First-principles data

Pt2NiAl (P4/mmm) was studied in DFT-HSE06, where its calculated band-gap energy equals 0.00 eV.

monoclinic HgPb2I4 (C2/m) was studied in DFT-PBEsol, where its lowest ω_opt(Γ) (< 0 if imaginary) equals 18.19 1/cm, its average ε_∞ equals 5.361 and its polarization-averaged long-wavelength refractive index equals 2.315.

Within DFT-HSE06, LaPdInGa2 (F222) is found to have a calculated band-gap energy of 0.00 eV.

Within optB88-vdW, cubic Ca3MgN (Pm-3m) is found to have a density of states within about 0.2 eV of the Fermi energy of 0.710 states/eV per atom.

orthorhombic ZrGeO4 (Pmn2_1) was studied in rev-vdW-DF2, where its calculated band-gap energy equals 2.08 eV.

Within DFT-PBEsol, tetragonal Ta2RhCo (P4/mmm) is found to have an elastic stiffness c33 of 400.1 GPa, an elastic stiffness c44 of 111.6 GPa, a direction-averaged Drude plasma frequency of 6.144 eV, a basal-plane Drude plasma energy ħω_p of 6.467 eV, an intraband plasma energy for polarisation parallel to the c axis of 5.441 eV and a ρ_0λ averaged over transport directions of 6.954 10⁻¹⁶ Ω m².

Within MACE-MPA-0 (machine-learned potential), cubic K6OTe2 (Fm-3m) is found to have a cell volume per atom of 36.3 Å3/atom.

monoclinic CsK2Ag3C6 (C2/m) was studied in r2SCAN+rVV10 (remark: doubtful), where its electron effective mass equals 0.73 m0.